DFT results

At the CAM-B3LYP level, neutral antisite Hg on the Zn sublattice (site 2 of 3) in CdHg3Zn3Te7 (R3m) (42 atoms per supercell) shows a calculated max. energy gap near E_F of 2.882 eV and a calculated E_LUMO − E_HOMO of 2.882 eV.
At the LDA level, the (010) surface of GeSi3C3Sn (Amm2) (17.2 Å thick layer) (remark: doubtful) shows an average DOS within approximately ±0.2 eV of the Fermi level of 0.222 states/eV per atom.
According to HSE06, the (110) surface of Y2InN (Cmcm) (10.3 Å film) has an average DOS within approximately ±0.2 eV of the Fermi level of 0.513 states/eV per atom.
According to rVV10, a neutral C interstitial in TiTe (P4/nmm) (32-atom cell) has an average DOS within approximately ±0.4 eV of the Fermi level of 0.802 states/eV per atom.
According to PET-MAD-S 1.6 (machine-learned potential), Ba2CaF6 (Immm) (remark: without LO-TO splitting) has a highest Γ-point phonon frequency of 334 cm^-1.
At the PBEsol level, the (100) surface of tetragonal zircon BiVO4 (I41/amd) (7.3 Å film) shows an E_vac − E_CBM of 4.40 eV.
At the r2SCAN level, the (010) surface of Mg2Pd3Zn4 (C2/m) (5.9 Å film) shows a surface energy of 1.30 J/m2.
At the MS-PBEl level, MoMnGaC (P63mc) shows an average DOS within approximately ±0.4 eV of the Fermi level of 0.429 states/eV per atom, a spin polarisation of the electronic states near the Fermi level of -39.98 % and a max. atomic spin moment m_s of 2.326 μB.